Simulation summary

[SCAN] MoVSe4 in P-6m2 (remark: doubtful: it includes the strain energy of another functional's geometry): formation energy = -0.75 eV/atom
[PBEsol] ZrHf3CN3 in Amm2: formation energy = -1.70 eV/atom
[r2SCAN+rVV10] AlTaZr4 in Amm2: formation energy = -0.11 eV/atom
[WC] BeMgO4Zn2 in I-42m (remark: doubtful: it includes the strain energy of another functional's geometry): formation energy = -2.06 eV/atom
[SevenNet-l3i5 (machine-learned potential)] F6InNaRb2 in I4/m: formation energy = -2.80 eV/atom
[r²SCAN] CaSe3Sr2 in P-3m1: formation energy = -2.35 eV/atom
[PBEsol] CV6Zn2 in I4/mmm: formation energy = -0.14 eV/atom
[PBEsol+D3] AsAuGe in R3m: formation energy = 0.07 eV/atom